DFT results

1. alpha-quartz silicon(IV) oxide in P3_221, As_{Si}–V_{O}, charge 0, spin 1/2, about C1 symmetry, nucleus: O with 1 Si at 1.62 Å and 1 As at 1.77 Å, 3.42 Å from the atom with the most spin: DFT-HSE06 ¹⁷O A_iso 12.2 MHz, A_dip(¹⁷O) (A∥ = A_iso + 2A_dip) -2.25 MHz, ¹⁷O quadrupolar coupling constant CQ -7.34 MHz, ηQ 0.24, Voronoi spin population of the atom 0.008 electrons, Ns↑ − Ns↓ in the atom's PAW sphere -0.001 electrons